Compound, Space group, Functional, Energy of mixing from CsAlH2 and CsGaH2 in the Cmcm structure [meV/atom]
ordered CsAl0.5Ga0.5H2, "Pm, #6", DFT-PBEsol, -5.982